Task: estimate the DFT-r2SCAN result for Pb4Cu(SO4)2(OH)6 (P-1).
Answer: largest phonon frequency in the Brillouin zone 3731 1/cm, ωLO,max at Γ 3731 1/cm, centroid of the phonon DOS 661 1/cm, first-moment Debye temperature 1269 K, largest gap in the phonon spectrum 2335 1/cm and zero-point energy (ZPE) 123.0 meV per atom

Q: What does DFT-r2SCAN give for Cu7Ni (Fm-3m, no. 225)?
A: The largest phonon frequency in the Brillouin zone is 268 1/cm, the centroid of the phonon DOS is 179 1/cm, the first-moment Debye temperature is 344 K, the largest gap in the phonon spectrum is 0 1/cm, the zero-point energy (ZPE) is 33.4 meV per atom and the constant-volume specific heat capacity at 298 K is 0.371 J/(g K).

Task: estimate the r²SCAN+rVV10 result for La2(C3H2O6)3·6H2O (R32).
Answer: largest phonon frequency in the Brillouin zone 3594 1/cm, ωLO,max at Γ 3594 1/cm, centroid of the phonon DOS 950 1/cm, first-moment Debye temperature 1823 K, largest gap in the phonon spectrum 1263 1/cm and zero-point energy (ZPE) 176.7 meV per atom

Task: estimate the DFT-r2SCAN result for TlPdLa (P-62m, no. 189).
Answer: largest phonon frequency in the Brillouin zone 142 1/cm, centroid of the phonon DOS 85 1/cm, first-moment Debye temperature 163 K, largest gap in the phonon spectrum 0 1/cm, zero-point energy (ZPE) 15.8 meV per atom and constant-volume specific heat capacity at 298 K 0.164 J/(g K)

Task: estimate the r²SCAN+U result for CoAgF5 (C2/c, no. 15).
Answer: largest phonon frequency in the Brillouin zone 640 1/cm, ωLO,max at Γ 640 1/cm, centroid of the phonon DOS 261 1/cm, first-moment Debye temperature 500 K, largest gap in the phonon spectrum 0 1/cm and zero-point energy (ZPE) 48.5 meV per atom

Q: What does r²SCAN+U give for NiV2O10P2 (P21/c, no. 14)?
A: The largest phonon frequency in the Brillouin zone is 1198 1/cm, the ωLO,max at Γ is 1198 1/cm, the centroid of the phonon DOS is 487 1/cm, the first-moment Debye temperature is 933 K, the largest gap in the phonon spectrum is 132 1/cm and the zero-point energy (ZPE) is 90.5 meV per atom.

Task: estimate the r²SCAN+U result for ScFeSr2O5 (Cmc21, no. 36).
Answer: largest phonon frequency in the Brillouin zone 678 1/cm, ωLO,max at Γ 670 1/cm, centroid of the phonon DOS 308 1/cm, first-moment Debye temperature 590 K, largest gap in the phonon spectrum 11 1/cm and zero-point energy (ZPE) 57.2 meV per atom

Q: What does DFT-r2SCAN give for Na4Ga3Ge3O12(BH4) (P-43n)?
A: The largest phonon frequency in the Brillouin zone is 2392 1/cm, the ωLO,max at Γ is 2392 1/cm, the centroid of the phonon DOS is 510 1/cm, the first-moment Debye temperature is 978 K, the largest gap in the phonon spectrum is 1044 1/cm and the zero-point energy (ZPE) is 94.8 meV per atom.